Simulation summary

(2×1)-reconstructed Si(100) surface with one Si–OH and one Si–H per dimer, all Si–OH on the same side of the row, surface Si atom (bonded to 3 Si, and to N of the adsorbate; 2.8 Å below the adsorbate-free surface's top heavy atom) beside reacted NF3 (split into N (on Si) and 3 × F (on Si)), coverage 0.85 per nm² | r2SCAN+rVV10 (remark: other products may be lower) | min. Si-Si bond distance 2.35 angstrom | upper end of the Si–Si bond-length range 2.42 angstrom | length of the Si-N bond to the adsorbed species 1.79 angstrom